Computed values

PBEsol gives the (010) face of AlAs2Ga3P2 in Cm (9.8 Å thick film) an electron affinity χ of 4.4 eV.
r2SCAN gives the (010) face of scandium aluminum gallium nitride (ScAlGaN3) in C2/c (9.3 Å thick film) an electron affinity χ of 2.6 eV.
LDA gives the (110) face of GeO4Si in C2221 (15.0 Å thick film) an electron affinity χ of 4.3 eV.
PBE gives the (010) surface of Ge2ScSbTe5 in Cm (8.9 Å film) an electron affinity χ of 4.3 eV.
PBE gives the (010) face of magnesium cadmium zinc telluride (MgCd2ZnTe4) in Cm (11.5 Å thick film) an electron affinity χ of 3.8 eV.
PBEsol0 gives a (11-20)-cut slab of AlBN2 (film thickness ~8 Å, {110}-oriented with respect to the parent cubic axes, As in place of the outermost Al) an electron affinity χ of 2.6 eV.
rev-vdW-DF2 predicts that an ultrathin sheet of SSeW in Imm2 (1L) has an electron affinity χ of 3.8 eV.
PBEsol gives the (110) face of zinc-blende gallium bismide in F-43m (9.0 Å thick film) an electron affinity χ of 4.0 eV.
HSE06@PBE gives the (110) surface of Cs2SiF6 in Fm-3m (12.5 Å film) an electron affinity χ of 1.1 eV.
PBEsol predicts that the (111) face of cubic argentous oxide (8.1 Å thick film) has an electron affinity χ of 4.6 eV.
PBE gives the (11-20) face of AlAsGaN in P3m1 (9.0 Å thick film) an electron affinity χ of 4.6 eV.
r2SCAN gives an ultrathin sheet of Hf2SSe3 in C2/m (1L) an electron affinity χ of 5.1 eV.
PBEsol gives the (010) face of titanium(IV) oxide in Pnma (3.8 Å thick film) an electron affinity χ of 4.4 eV. Experiment gives TiO2 (phase not stated) an electron affinity of 3.9 eV.
vdW-DF-cx gives an ultrathin sheet of GST-124 in R3m (1L) (remark: doubtful) an electron affinity χ of 4.8 eV.
r2SCAN predicts that the (001) surface of ZrGeO4 in I41/a (10.5 Å film) has an electron affinity χ of 3.4 eV.
PBE predicts that the (11-20) face of calcium aluminum silicide (CaAl2Si2) in P-3m1 (8.3 Å thick film) has an electron affinity χ of 3.5 eV.
PBE0@PBE gives a sheet of W2S3Se in P2/m (2 layers) an electron affinity χ of 3.0 eV.
PBEsol gives the (100) face of polar orthorhombic zirconium oxide (7.9 Å thick film) an electron affinity χ of 3.7 eV. Measurements on ZrO2 (phase not stated) find an electron affinity of 2.5 eV.
PBE+D3(BJ) gives a sheet of H2CdO2 in P-3m1 (2 layers) an electron affinity χ of 2.4 eV.
PBEsol gives the (100) surface of HfO2 in Pca21 (5.2 Å film) an electron affinity χ of 3.3 eV. Experimentally, HfO2 (phase not stated) has an electron affinity of 2.7 eV.
HSEsol predicts that the (11-20) face of CdPbSeTe in P3m1 (9.2 Å thick film) has an electron affinity χ of 3.3 eV.
HSE06@PBE gives an ultrathin sheet of Ge2SSe in P21/m (4 layers thick) an electron affinity χ of 3.4 eV.
RPBE predicts that the (11-20) face of GeSiSn2 in R3m (4.3 Å thick hydrogen-passivated film) has an electron affinity χ of 3.0 eV.
PBEsol predicts that the (0001) surface of ilmenite-type MgGeO3 in R-3 (9.3 Å film) has an electron affinity χ of 2.2 eV.